{"formula": "Al6Co2RhRu3", "sg": "Cm", "case": "(001) in-plane biaxial strain of -3.6%", "xc": "PBE", "elastic strain energy [meV per atom]": 47.33, "average in-plane normal stress (+ tensile, − compressive) [GPa]": -17.44}
{"formula": "HgSeSnTe", "case": "freestanding sheet, biaxially strained in plane by +0.75%", "xc": "PET-OMat-S (machine-learned potential)", "elastic strain energy [meV per atom]": 0.574, "average in-plane stress (tensile positive) [N/m]": 0.292}
{"formula": "Te8VZr", "sg": "P422", "case": "uniaxially strained by +1% along [110], zero transverse strain", "xc": "PET-OMat-S (machine-learned potential)", "elastic strain energy [meV per atom]": 0.593, "uniaxial stress σ (positive in tension) [GPa]": 0.606}
{"formula": "SrTiO3", "sg": "P63/mmc", "case": "+3.6% biaxial strain in the (0001) plane, other dimensions held", "xc": "CHGNet 0.3.0 (machine-learned potential)", "elastic strain energy [meV per atom]": 30.33, "average in-plane normal stress (+ tensile, − compressive) [GPa]": 9.990}
{"formula": "W2MoO9", "sg": "Cmmm", "case": "+2% biaxial strain in the (010) plane, other dimensions held", "xc": "PET-MAD-S 1.6 (machine-learned potential)", "elastic strain energy [meV per atom]": 16.24, "average in-plane normal stress (+ tensile, − compressive) [GPa]": 8.451}
{"formula": "Sn3Ge4Si3", "sg": "Cm", "case": "+0.8% biaxial strain in the (100) plane", "xc": "PBE", "elastic strain energy [meV per atom]": 1.198, "average in-plane normal stress (+ tensile, − compressive) [GPa]": 0.973}
{"formula": "perovskite F3KZn", "sg": "Pm-3m", "case": "-1% [001] uniaxial strain", "xc": "PET-OMat-S (machine-learned potential)", "elastic strain energy [meV per atom]": 0.438, "uniaxial stress σ (positive in tension) [GPa]": -0.986}
{"formula": "ordered ZnS0.5Se0.5", "sg": "P-4m2", "case": "(110) in-plane biaxial strain of +1.5%", "xc": "Stillinger-Weber (force field)", "elastic strain energy [meV per atom]": 3.607, "average in-plane normal stress (+ tensile, − compressive) [GPa]": 1.774}